Computed values

Sr5Ga2As6 (Pbam, orthorhombic) by r2SCAN+rVV10 => CBM effective mass 0.31 m_e